bare (10-10) face of AlN, S atom (bonded to H and C, and to Al of the surface) of intact adsorbed EtSH, adsorption density 1.08 nm⁻² / HSE06 ΔSCF on r²SCAN+rVV10 geometries (remark: its lab check passed, but had no case like this; at best metastable, as a reacted form is lower) / E_B(S 2p3/2) (adsorbate-free surface E_vac = 0, calibrated to one experimental line): 169.46 eV
gaseous TiCl3(NC4H8), name: trichloro(pyrrolidino)titanium / ωB97M-V//ωB97X-D3(BJ) / Ti 3d contribution to the orbital occupied by the extra electron at the optimized anion geometry: 79 % / Cl 3p contribution to the orbital occupied by the extra electron at the optimized anion geometry: 12 % / fraction of the excess-electron orbital not spanned by the occupied free-atom shells at the anion equilibrium geometry: 8 % / r_rms of the extra electron's orbital in the relaxed anion: 1.3 angstrom
CHCCHC* → CHCCH* + C* on Ir(111) / rev-vdW-DF2 (remark: this method missed its lab check) / barrier height from the adsorbed reactant to the transition state: 1.58 eV
Zr5AlSn3 (P63/mcm, No. 193), DFT-r2SCAN optimised crystal structure / DFT (PBEsol) / ρ₀λ product along a (constant mean free path approximation): 39.6 ×10⁻¹⁶ Ω m² / product of bulk resistivity and electron mean free path for current along c, with constant mean free path: 11.5 ×10⁻¹⁶ Ω m² / ρλ (constant λ, from direction-averaged σ): 21.9 ×10⁻¹⁶ Ω m²
amorphous Ga2O3, Ga atom (bonded to 4 O at 1.83 to 1.90 Å), defect-free, quenched sample 2 / r²SCAN with semicore states (remark: such values missed their lab check; a learned potential made the glass) / ⁷¹Ga quadrupole coupling constant (C_Q): -20.1 MHz
antipolar orthorhombic (Pbca) Hf0.5Zr0.5O2 with Ce on 6.25% of the cation sites, clamped to the polar phase's (111) plane at +2% biaxial strain, in its own lowest orientation, one quasi-random Hf15Zr15Ce2O64 cell / DFT (PBEsol) (remark: not checked against measurements) / energy relative to the polar o-phase (Pca2_1) film: -5.1 meV per formula unit
CO2 adsorbed on O-precovered Ru(0001) with 11.8 O atoms per nm², supercell area of 1.02 nm² / RPBE//rev-vdW-DF2 (remark: the same calculation in rev-vdW-DF2 missed its lab check on clean surfaces) / ΔE_ads (negative for stable adsorption): 0.09 eV
gaseous WH2Cl2, name: dichlorodihydridotungsten / ωB97X-D3(BJ) / net atomic charge of tungsten in the Hirshfeld scheme: 0.44 e / Hirshfeld partial charge on each hydrogen atom: -0.09 e / Hirshfeld partial charge on each chlorine atom: -0.13 e / W Hirshfeld spin population: 1.72 / Hirshfeld spin population on each H atom: 0.03 / Hirshfeld spin population on each Cl atom: 0.11
gas-phase dissociative attachment (e + In(SiCl3)Cl2 → SiCl3 + InCl2⁻) / B2GP-PLYP-D3(BJ)//ωB97X-D3(BJ) (remark: not checked against measurements) / minimum energy thermochemically required for the reaction at 0 K: -0.79 eV
polar o-phase (Pca21) ZrO2 containing uncompensated O vacancies at a site concentration of 1.56%, free of stress, Zr32O63 per cell, easiest unconstrained route found for 180° polarization switching in 32 formula units / HSE06 on r²SCAN+rVV10 geometries / calculated energy band gap (at the transition state): 2.25 eV
Ti–O bond cleavage in the titanium silicate cluster model Ti(OH)3–OSi(OH)3 by aqueous H2O2 with the reagent's O–O bond left intact, 3 added explicit waters, c(etchant) = 1 mol/L, via initial addition of the new group to the metal / LC-ωPBE-D3(BJ)/SMD//B3LYP-D4 (remark: this method missed its lab check; a lower path may exist; the metal has fewer neighbors than in many solids, so may react far more easily than its film; the metal may hold too few waters; ωB97M-V's barriers on metals are below measured ones; forms with a further bridge, which can be much lower, were left out) / ΔG‡ at 25 °C (maximum rise in G from the reactants or any prior minimum): 49.1 kJ mol⁻¹ / log10 of the Eyring rate constant per bond (s⁻¹) at 25 °C and 1 M etchant: 4.2
low-density non-crystalline InGaZnO4 (mass density 4.75 g/cm³), O atom (neighbours Ga at 1.91 Å (which has 4 O), Zn at 1.95 Å (4 O), In at 2.15 Å (5 O), In at 2.49 Å (5 O); H at 2.24 Å; 2.24 Å from the defect) at interstitial H (charge 0; as H on metal; nearest metals In at 2.3 Å, In at 2.5 Å, In at 2.6 Å, Ga at 2.7 Å and In at 2.8 Å) / LAK on r²SCAN geometries (remark: a learned potential made the glass; the structure isn't a minimum in HSE06; this form is never the stable one in HSE06) / A_iso(¹⁷O): -26.7 MHz / smallest-magnitude ¹⁷O A-tensor principal component: -11.8 MHz / ¹⁷O hyperfine coupling A_yy (intermediate-magnitude principal value): -12.2 MHz / ¹⁷O hyperfine tensor eigenvalue of greatest magnitude: -56.2 MHz
otherwise H-covered Si(001)-2×1 with rebonded SB steps, reaction SiHCl3(g) → SiHCl2* + Cl* (dissociative adsorption) at the two atoms of the upper terrace's last dimer (bare Si and bare Si), 4.73 nm² cell / transition-state theory on HSE06-D3(BJ)//r²SCAN+rVV10 with a ωB97M-V cluster correction (remark: r2SCAN+rVV10 missed its lab check on barriers; a bare dimer is flat rather than buckled in some state) / log10 of the gas-surface reaction rate in s⁻¹ per free site at a reactant gas pressure of 1 Torr and 400 °C: 2.2 / log10 of the gas-surface reaction rate in s⁻¹ per free site at a reactant gas pressure of 1 Torr and 600 °C: 2.1 / log10 of the gas-surface reaction rate in s⁻¹ per free site at a reactant gas pressure of 1 Torr and 800 °C: 2.0 / log10 of the gas-surface reaction rate in s⁻¹ per free site at a reactant gas pressure of 1 Torr and 1000 °C: 2.0
gaseous WF2Cl2, name: dichlorodifluorotungsten / ωB97M-V without VV10//ωB97X-D3(BJ) (remark: not checked against measurements) / electronic contribution to the mean static polarizability: 10.3 Å3
MgCp2 adsorbed on bare NiSi(010), in the setting Pnma, whose b is the shortest axis, coverage 0.89 × 10¹⁴ cm⁻², molecular state / r²SCAN+rVV10 (remark: partly dissociated, with a bond stretched by over 18%; the thin slab distorts; the surface is metastable, as it has a lower form; at best metastable, as a reacted form is lower in r2SCAN+rVV10) / distortion energy of the surface on adsorption: 0.19 eV / molecular deformation energy on adsorption: 2.90 eV / interaction energy of the deformed adsorbate and surface: -4.77 eV / E_c^nl contribution to E_ads: -0.74 eV
interstitially incorporated Rh in amorphous Si3N4, total cell charge 0, mean over cells of the lowest-energy site / r2SCAN meta-GGA (remark: not checked against measurements; a learned potential made the glass; the guest binds to a flaw of the glass in some cells) / solution energy relative to bulk Rh: 1.57 eV / E_sol vs. isolated Rh atom: -3.83 eV